Calculated properties

When a Ga atom (bonded to 4 O; 2.37 Å from the defect) at interstitial H (charge -1; as a hydroxyl; nearest metals Ga at 2.4 Å, In at 2.6 Å, In at 2.6 Å, Zn at 3.0 Å and Ga at 3.2 Å) in a-InGaZnO4 (cooling rate 270 K/ps) is calculated with LAK on r2SCAN geometries (remark: such values missed their lab check; a learned potential made the glass; it may ionize in a larger cell; metals trap two of the electrons, and in HSE06 such forms are almost never as stable as charge +1; includes a lasting rearrangement of the glass), the quadrupole coupling C_Q of ⁷¹Ga is 18.2 MHz.